Calculated properties

atomic Cl adsorbed on TiN(111), with a full layer of NH in the places of the next N, coverage 1.08 per nm² / r2SCAN+rVV10 (remark: not checked against measurements; an idealized termination) / adsorption energy (negative if bound): -3.00 eV / adsorption energy (against half a free Cl2 molecule): -1.70 eV
displacement of H$_2$O from [Bi(H$_2$O)$_8$]³⁺ by NH$_2$OH to form [Bi(NH$_2$OH)(H$_2$O)$_7$]³⁺ in aqueous solution, ligand, in any protonation state: hydroxylamine / r2SCAN-D4/SMD//B3LYP-D4 with 12 explicit outer waters (remark: the same calculation in ωB97M-V/SMD missed its lab check; the method's mean absolute error on like measurements is 1.9 log units) / log10 of the binding constant at 25 °C: 4.8
excess Na atom in non-crystalline Ru$_{37}$Ta$_{37}$N$_{26}$, relaxed from the largest voids, mean over sites / DFT-r2SCAN (remark: a learned potential made the glass) / Bader charge of Na (at rest): 0.80 e / Bader volume of Na (at rest): 6.8 Å³ / magnetic moment of Na (at rest): 0.0 μB / distance from Na to its nearest atom (at rest): 2.25 Å
F on O's site in a stack of amorphous HfO2 between TiN(001) electrodes with 5.2 more O per nm², 5.2 Å from the electrode's outer plane at interface 1, in the amorphous HfO2, at a site bonded to 3 Hf, 8.6×10¹³ per cm² / LAK (remark: one site in one model; not checked against measurements) / formation energy at the electrode's Fermi level (against F2 molecules and O2 molecules): -1.06 eV
gaseous V(OH)3, name: trihydroxovanadium / ωB97M-V//ωB97X-D3(BJ) / ground-state spin multiplicity: 3
CH$_3$N on the Ni/Si-terminated (111) surface of NiSi / rev-vdW-DF2 / shortest bond from adsorbate N to surface Si: 1.76 Å / longest C-H bond length within the adsorbate: 1.11 Å / C-N bond length within the adsorbate: 1.46 Å
reaction Ru(hfac)2(CO)2* + O* → Ru(CF3C(O)CC(CF3)O)(hfac)(CO)2* + OH* on Ru(0001), hfac: hexafluoroacetylacetonate / rev-vdW-DF2 (remark: this method missed its lab check) / activation barrier from the separately adsorbed reactants: 2.32 eV
α-quartz SiO2 [P3221], B on Si's site next to B on Si's site, charge -1, C1 symmetry, local vibrational mode: the 2nd highest of 3, shared by the defect's B and B, in a phonon gap / HSE06 at r2SCAN's lattice (remark: its lab check passed, but had no case like this; may lie within the host's longitudinal optical band) / harmonic wavenumber: 932 cm-1
Al(EtCp)Cl2 adsorbed on Al/Ir-terminated IrAl(110) / RPBE//rev-vdW-DF2 (remark: the same calculation in rev-vdW-DF2 missed its lab check on binding energies) / harmonic free energy of adsorption at 10 Pa (200 °C): 0.40 eV / harmonic free energy of adsorption at 10 Pa (300 °C): 0.71 eV / harmonic free energy of adsorption at 10 Pa (400 °C): 1.02 eV
dissociative attachment process e + PbBr$_3$ → Br + PbBr$_2$⁻ in the gas phase / CCSD(T)//ωB97X-D3(BJ) (remark: not checked against measurements) / thermochemical threshold energy at 0 K: -1.13 eV
BH2 adsorbed on Rh(111) precovered with 6.0 Cl per nm², 1.01 nm² cell / RPBE//rev-vdW-DF2 (remark: the same calculation in rev-vdW-DF2 missed its lab check on clean surfaces) / formation energy (against BH3(g) and H2(g)): -1.46 eV / change in adsorption energy from the clean surface (positive if weaker): 0.37 eV
oxygen vacancy after addition of 2 H in the near-interface region of Al$_2$O$_3$ (amorphous) on In$_2$O$_3$(001) (bixbyite), 0.1 Å into the amorphous Al2O3 from interface 1 / DFT-r2SCAN (remark: one site in one model; one charge is only metastable; the passivant doesn't stay bonded at the defect; includes a wider rearrangement of the stack; its depth differs with its charge; the same calculation in HSE06 missed its lab check) / transition level above valence band of bixbyite In2O3 (+3/+2): 1.77 eV
reaction S(O)$_2$(OH)(OOH) + SiH$_2$(SiH$_3$)$_2$ → H$_2$SO$_4$ + SiH(OH)(SiH$_3$)$_2$ in aqueous solution, undissociated molecules at 1 mol/L in pure water, no explicit solvent / r2SCAN-D4/SMD//B3LYP-D4 (remark: checked against only a few measurements) / Gibbs energy of reaction at 25 °C: -409.7 kJ/mol
gas-phase dissociative ionization e⁻ + SiMe2(nBu) → SiMe2 + nBu⁺ (rearranged) + 2 e⁻ / PBE0-D3(BJ)//ωB97X-D3(BJ) (remark: not checked against measurements) / thermochemical threshold energy at 0 K: 9.70 eV
atomic Cl adsorbed on Mo/Si-terminated tetragonal MoSi2(110) / detailed balance with unit sticking on RPBE//rev-vdW-DF2 (remark: the same calculation in rev-vdW-DF2 missed its lab check on binding energies) / log10 of the desorption rate constant in s⁻¹ (200 °C): -20.3 / log10 of the desorption rate constant in s⁻¹ (300 °C): -14.3 / log10 of the desorption rate constant in s⁻¹ (400 °C): -10.1
a-InGaZnO$_4$ at a low density of 5.53 g/cm³, O atom (bonded to 1 In, 1 Ga and 1 Zn; 2.67 Å from the defect) at an O vacancy (charge +2; the missing O was bonded to 1 In and 2 Ga; nearest metals In at 2.1 Å, Ga at 2.6 Å, Ga at 2.6 Å, In at 3.3 Å and Zn at 3.4 Å) / DFT-r2SCAN (remark: such values missed their lab check; a learned potential made the glass) / quadrupole coupling C_Q of ¹⁷O: 5.12 MHz / field-gradient asymmetry η: 0.70
atomic I adsorbed on Si-terminated C54-TiSi2(111) precovered with 17.6 Ti per nm², 1.36 nm² cell / r2SCAN+rVV10//rev-vdW-DF2 (remark: the same calculation in rev-vdW-DF2 missed its lab check on clean surfaces; the program warned about an electronic state) / adsorption energy (negative if bound): -4.18 eV / change in adsorption energy from the clean surface (positive if weaker): -1.73 eV
OH-terminated 4H-SiC(0001) (one OH per surface Si atom), gain peak (mostly the antisymmetric deformation of CH3 bonded to Si; the lower in wavenumber of 2 such) in the infrared difference spectrum (after less before, reacting groups only, field normal to the surface, 20 cm-1 line width) of the step O-H* + SiMe3(NMe2) → O-SiMe3* + HNMe2, 1.0 nm² cell / r2SCAN+rVV10 (remark: an idealized termination; the product may have lower forms) / harmonic wavenumber: 1447 cm-1
one arsenic atom incorporated on the cobalt sublattice of CoAl at 0.2 Å below the Al/Co-terminated (110) face, As relaxes off the site / RPBE on rescaled rev-vdW-DF2 geometries (remark: the same calculation in rev-vdW-DF2 missed its lab check on pure metals) / substitution energy (As taken from gaseous AsH3 minus 3/2 H2, Co returned to ferromagnetic solid Co): -0.53 eV / segregation energy (from the like site 4.1 Å deep, negative if this site is favored): -3.09 eV
clean Ir(111), surface Ir atom (bonded to 9 Ir, and to C of the adsorbate; 0.1 Å above the adsorbate-free surface's top heavy atom; one of 2 alike) beside reacted RuCp2 (split into C10H8Ru (on Ir) and 2 × H (on Ir)), coverage 0.98 per nm² / RPBE ΔSCF on r2SCAN+rVV10 geometries (remark: its lab check passed, but had no case like this; other products may be lower) / core-level Ir 4f7/2 binding energy (from the Fermi level, calibrated to one measured line): 60.72 eV / core-level Ir 4f7/2 binding-energy shift (relative to the substrate's own line): -0.09 eV
the third intermediate in the aqueous cleavage of the Si-N bond of SiF3-NHSi(OH)3 (a cluster model of silicon nitride) by OH⁻, 3 further explicit waters, etchant at 1 mol/L, associative path; at this point: adduct / ωB97M-V/SMD//B3LYP-D4 / Si-N Wiberg bond order (bond to the leaving group): 0.36 / intrinsic atomic orbital charge on the central Si: 1.93 e / intrinsic atomic orbital charge on the leaving N: -0.97 e
intermediate species in the vapor-phase ligand exchange of Al(CH$_3$)$_3$ with AlI$_3$ producing Al(CH$_3$)$_2$I and Al(CH$_3$)I$_2$, singlet, with both the old and the new bonds / ωB97X-D3(BJ) / Al-C distance (bond that the reaction breaks): 2.17 Å / Al-C Mayer bond order (bond that the reaction breaks): 0.50 / Al-I distance (bond that the reaction breaks): 2.58 Å / Al-I Mayer bond order (bond that the reaction breaks): 0.76 / Al-I distance (bond that the reaction forms): 2.66 Å / Al-I Mayer bond order (bond that the reaction forms): 0.58
amorphous 1:2:1 indium-gallium-zinc oxide, Ga atom (bonded to 5 O; 3.74 Å from the defect) at interstitial H (charge +1; as a hydroxyl; nearest metals Zn at 2.5 Å, Zn at 2.5 Å, Zn at 2.5 Å, Ga at 3.2 Å and Ga at 3.2 Å) / HSE06 on r2SCAN geometries (remark: such values missed their lab check; a learned potential made the glass) / quadrupole coupling C_Q of ⁷¹Ga: 10.1 MHz
SiHCl on the Co/Si-terminated (110) surface of CoSi$_2$ / rev-vdW-DF2 (remark: this method missed its lab check) / formation energy (against SiH4(g), HCl(g) and H2(g)): -1.55 eV